First-principles data

We ran PBE0-D3(BJ)/SMD//B3LYP-D4 on the aqueous cleavage of the Si-O bond of Si(OSiH3)F2-OSiH3 (a cluster model of SiO2) by acid hydrolysis with H3O⁺ (2 further explicit waters, etchant at 1 mol/L, associative path) (remark: this method missed its lab check; a lower path may exist; probably too high, as the hydronium must stay beside the bond) and found that its Gibbs free energy barrier at 25 °C (largest rise from the reactants or any preceding minimum) is 88.2 kJ/mol and its per-bond log10 TST rate (rate in s⁻¹) for 1 M etchant at T = 25 °C is -2.7.
We ran rev-vdW-DF2//r2SCAN+rVV10 on the reaction Si(acac)3* + Hacac(g) → Si(acac)4* + H* (on O) at a top Si atom (originally bonded to 4 O) on amorphous SiO2 with 1.4 free OH per nm² (1.45 nm² cell) (remark: not checked against measurements; a state may be metastable; another Si also takes a fifth neighbour, which the equation doesn't show; crowded by its periodic images; one patch of a glass that a learned potential made; the site is in a strained three-membered ring; the surface is metastable, as it has a lower form) and found that its reaction energy of the ligand's uptake is -0.59 eV.
We ran RPBE//rev-vdW-DF2 on (CH3)3CNH2* → (CH3)3CNH* + H* on acac-precovered Mo(110) (2.3 acac/nm²) (1.75 nm² cell, acac: acetylacetonate) (remark: the layer has a lower arrangement that the search missed; the barrier may be too high, as the path starts above the reactants' lowest state; any barrier to entering the layer is left out) and found that its TS energy vs. gas-phase reactant is 2.10 eV.
We ran DD-PBE0 on HSE06 geometries on Cu on B's site in BN (F-43m) (charge 0, spin 1, about C2v symmetry, nucleus: Cu with 4 N at 1.79 to 1.82 Å, part of the defect and with the most spin) (remark: transition-metal guests' couplings missed their lab check; much of the isotropic part may be the PAW potential's error; the orbital term is left out, and may be large) and found that its isotropic ⁶³Cu HFCC is -194 MHz.
We ran HSE06 ΔSCF on r2SCAN geometries on a Ga atom (neighbours O at 1.86, 1.87 and 1.89 Å; H at 1.52 Å; nearest metal Ga at 3.03 Å; 1.52 Å from the defect) at an O vacancy holding one H (charge -1; as H on metal; the missing O was bonded to 3 Ga; nearest metals Ga at 2.0 Å, Ga at 2.0 Å, Ga at 2.6 Å, In at 3.2 Å and Ga at 3.3 Å) in amorphous In-Ga oxide (In:Ga = 1:2) (remark: not checked against measurements; a learned potential made the glass; metals trap two of the electrons, and in HSE06 such forms are almost never as stable as charge +1; without the cell's charged background, about 0.2 eV higher per unit of positive charge) and found that its ΔEB(Ga 2p) with respect to the pristine-film Ga average is -0.51 eV.
When the splitting of surface-bound SiH3Cl into surface-bound SiH2Cl and H on the Co/Si-terminated (100) face of CoSi already carrying 13.7 adsorbed silicon atoms per square nanometer (1.17 nm² surface supercell) is calculated with harmonic transition-state theory on r2SCAN+rVV10//rev-vdW-DF2 (remark: the same calculation in rev-vdW-DF2 missed its lab check on clean surfaces' barriers; the slab's lower magnetic state isn't used), the 200 °C forward rate constant, log10(k/s⁻¹) is 6.6, the 300 °C forward rate constant, log10(k/s⁻¹) is 7.4, the 400 °C forward rate constant, log10(k/s⁻¹) is 7.9, the log10 of the backward rate constant in site⁻¹ s⁻¹ at 300 °C and unit coverages is -0.6 and the log₁₀ of the surface reaction probability per collision from the gas phase at 300 °C is -4.8.
When the reaction WF6 → WF5* + F* (dissociative adsorption) on clean monoclinic WO3(001) (surface cell area 1.08 nm²) is calculated with transition-state theory on RPBE//r2SCAN+rVV10 (remark: r2SCAN+rVV10 missed its lab check on barriers), the log10 r (r in s⁻¹ per free site), from the gas phase at 1 Torr and 100 °C is -18.7, the log10 r (r in s⁻¹ per free site), from the gas phase at 1 Torr and 200 °C is -14.8, the log10 r (r in s⁻¹ per free site), from the gas phase at 1 Torr and 300 °C is -12.2 and the log10 r (r in s⁻¹ per free site), from the gas phase at 1 Torr and 400 °C is -10.3.
When the reaction GeH2* → Ge* + H2(g) (elimination from an adsorbed fragment; the group's H leaves with one of its own H atoms) bridging neighbouring atoms of two dimers in one row (Ge and Ge) on 2×1-reconstructed Ge(001), otherwise H-terminated (surface cell area 2.56 nm²) is calculated with rev-vdW-DF2//r2SCAN+rVV10 (remark: not checked against measurements), the overall reaction energy, products separated is 0.30 eV, the reaction energy with products still adsorbed is 0.28 eV and the product desorption energy is 0.02 eV.